Calculated properties

| Crystal | Space group | Method | Result |
|---|---|---|---|
| BaHo4Si5O17 | No. 11 | r²SCAN | Pugh's ratio B/G 2.20; longitudinal speed of sound 5.93 km s⁻¹; transverse acoustic velocity 3.16 km s⁻¹; average acoustic velocity 3.53 km s⁻¹; Debye temp. 444 K; minimal lattice thermal conductivity (k_min) 1.2 W m-1 K-1 |
| AuSbSe | No. 15 | HSE | calculated minimum vertical gap between the valence and conduction bands 0.81 eV; calculated band gap with SOC 0.41 eV; calculated minimum direct band gap with spin-orbit coupling 0.79 eV |